Computed values

bare Ru(0001) slab, surface Ru atom (bonded to H and 9 Ru; level with the adsorbate-free surface's top heavy atom; one of 2 alike) beside the adsorbed product of the step RuCp2 → C10H9Ru* + H* (RuCp2 dissociates at a C-H bond of a ring), θ = 0.99 nm⁻² by RPBE ΔSCF on r²SCAN+rVV10 geometries (remark: its lab check passed, but had no case like this; the product may have lower forms) → BE(Ru 3d5/2) relative to the Fermi edge with single-line experimental calibration 279.70 eV, ΔBE(Ru 3d5/2) vs. the substrate peak -0.30 eV